DFT results

compound; symmetry; case; method; result
RuAl; Pm-3m, #221; P trapped at a vacancy of Al, P coordinated by 8 Ru and 6 Al; r²SCAN; "closest P-Ru contact 2.48 Å; closest P-Al contact 3.07 Å; P–vacancy distance (vacancy on the nearest ideal Al site) 0.00 Å"
P guest atoms at the symmetric (11-23)[1-100] tilt boundary of hcp Ru; -; substitutional at Ru site, 1.21 solute atoms/nm²; r²SCAN; "min. P-Ru interatomic distance, d_min 2.40 Å; QTAIM (Bader) atomic charge of the P solute -0.27 e; normal expansion relative to the clean grain boundary -0.03 Å"